Calculated properties

compound  case  theory  remark  result
clean m-HfO₂(1̄11)  surface O atom (bonded to 3 Hf, and to Mo of the adsorbate; 1.0 Å below the adsorbate-free surface's top heavy atom) beside intact adsorbed MoO2Cl2, adsorbed at an areal density of 0.76/nm²  r2SCAN ΔSCF on r2SCAN+rVV10 geometries  its lab check passed, but had no case like this  oxygen 1s ionisation energy referred to the adsorbate-free surface's vacuum level after calibration against a single measured line 535.02 eV; O 1s BE shift from the substrate signal -0.47 eV; O 1s XPS shift due to initial-state effects, measured from the substrate's own peak -0.48 eV; core-hole screening contribution to the O 1s BE shift relative to the substrate signal 0.01 eV
gaseous ReMe3⁻  quartet, anion of: trimethylrhenium  ωB97X-D3(BJ)  -  zero point energy (ZPE) 2.790 eV
adsorbed CH₃OH on β-phase Mo₂N(001) with a mixed Mo–N termination  -  optB88-vdW//rev-vdW-DF2  the same calculation in rev-vdW-DF2 missed its lab check on binding energies  ΔG of adsorption at 200 °C and a pressure of 10 Pa, harmonic adsorbate model 0.17 eV; ΔG of adsorption at 300 °C and a pressure of 10 Pa, harmonic adsorbate model 0.41 eV; ΔG of adsorption at 400 °C and a pressure of 10 Pa, harmonic adsorbate model 0.64 eV
the reaction CH3OH* + F* → CH3O* + HF* on Ru(0001)  -  RPBE//rev-vdW-DF2  not checked against measurements  reaction energy with each species adsorbed separately 0.11 eV
a-Ga-Zn-O (cation ratio Ga:Zn = 1:5)  Zn atom (bonded to 5 O; 3.81 Å from the defect) at interstitial H (charge -1; as H on metal; nearest metals Ga at 1.6 Å, Zn at 2.0 Å, Zn at 2.8 Å, Zn at 2.9 Å and Zn at 3.1 Å)  r2SCAN  such values missed their lab check; a learned potential made the glass; usually not the lowest form at this charge; includes a lasting rearrangement of the glass  ⁶⁷Zn quadrupole coupling C_Q (eQV_zz/h) 18.0 MHz; ηQ 0.42
bare W(110) slab  tetrakis(dimethylamido)titanium adsorbed, cell footprint 1.13 nm², gas pressure set to 10 Pa  transition-state theory on r2SCAN+rVV10  -  log10(equilibrium coverage) of the molecularly adsorbed species at 250 °C, as a fraction of sites and with reactions neglected 0.0
bare NiSi(010), in the setting Pnma, whose b is the shortest axis  surface Ni atom (bonded to 6 Si, and to Ru of the adsorbate; 1.5 Å below the adsorbate-free surface's top heavy atom) beside reacted RuO4 (split into O3Ru (on Ni and Si) and O (on Si)), coverage 0.89 per nm²  RPBE ΔSCF on r2SCAN+rVV10 geometries  its lab check passed, but had no case like this; the thin slab distorts; the surface is metastable, as it has a lower form; other products may be lower  Ni 2p3/2 BE shift from the substrate signal -0.25 eV
layer-ordered wurtzite AlN with In on 16.7% of cation sites, all in every second (0001) cation layer  Al₄₀In₈N₄₈ cell at its equilibrium lattice parameters  HSE06  the same calculation in r2SCAN+rVV10 missed its lab check  high-frequency dielectric constant perpendicular to the c axis 4.46; high-frequency relative permittivity ε∞ along c 4.65